Computed values

DFT (r2SCAN) run on CaIrP, (100) film, about 8 Å thick (on the ordered crystal's own axes), with Ba for the outermost Ca finished: average DOS within approximately ±0.2 eV of the Fermi level = 0.412 states/eV per atom, spin polarisation in the vicinity of the Fermi level = 5.33 %, maximum site-projected spin moment = 0.033 μB
DFT (r2SCAN) run on Ca1 Ni1 P2 Pd1 (100) surface (I-4m2), 6.0 Å thick layer finished: average DOS within approximately ±0.2 eV of the Fermi level = 0.410 states/eV per atom
hybrid DFT (HSE06) run on BaCaPt2Ga2 (P-3m1), (11-20) surface, 8.8 Å film finished: average DOS within approximately ±0.2 eV of the Fermi level = 0.457 states/eV per atom
hybrid DFT (HSE06) run on BaIrIn2 (Cmcm), (001) surface, 12.1 Å film finished: average DOS within approximately ±0.2 eV of the Fermi level = 0.392 states/eV per atom
vdW-DF2 run on Pd5 Ta1 Zn4 (110) surface (P4/mmm), 6.0 Å thick layer finished: average DOS within approximately ±0.2 eV of the Fermi level = 0.389 states/eV per atom
DFT-PBEsol run on Ag1 Mg1 Y2, slab cut parallel to the (110) plane, film thickness ~10 Å finished: average DOS within approximately ±0.2 eV of the Fermi level = 1.093 states/eV per atom
r2SCAN+rVV10 run on Bi2 In1 Y1 (110) surface (P4/mmm), 11.8 Å thick layer finished: average DOS within approximately ±0.2 eV of the Fermi level = 0.501 states/eV per atom
r2SCAN+rVV10 run on Ga4 Mo1 Rh5 (101) surface (P4/mmm), 11.3 Å thick layer finished: average DOS within approximately ±0.2 eV of the Fermi level = 0.495 states/eV per atom